Computed values

[PBE+rVV10L] 2H-WTe2 (P63/mmc), sheet, 2 layers: electron affinity = 3.67 eV
[PBE] LiInO2 (I41/amd), (001) surface, 7.0 Å film: electron affinity = 4.27 eV
[r²SCAN] antifluorite dipotassium sulfide, (111) slab, 4.3 Å film: electron affinity = 0.89 eV
[HSE06] 1T-tin(IV) sulfide, ultrathin sheet, 3 layers: electron affinity = 4.94 eV [lab value: SnS2 (P-3m1): electron affinity = 4.16 eV (single crystal, 300 K, slight surface contamination, possible band bending, XPS and IPES)]
[RPBE+D3] MgZnSSe (P3m1), (11-20) surface, 8.1 Å film: electron affinity = 3.39 eV
[PBEsol] NaCuO2 (C2/m), (010) surface, 8.3 Å film: electron affinity = 3.66 eV
[TPSS] MgZn3S3Se (#8), (010) slab, 7.8 Å film: electron affinity = 3.28 eV
[SCAN] GeSiO4 (I41md), (110) surface, 6.5 Å film: electron affinity = 5.38 eV
[r²SCAN+D3(BJ)] H4SnN2F2 (C2/m), sheet, 2 layers: electron affinity = 2.12 eV
[HSEsol] InI, (001) film, about 12 Å thick: electron affinity = 3.55 eV
[PBE] Si2GeSn (P3m1), (11-20) surface, 6.2 Å film, hydrogen-capped: electron affinity = 3.35 eV
[HSE06@PBE] BN (boron nitride), ultrathin sheet: electron affinity = 0.99 eV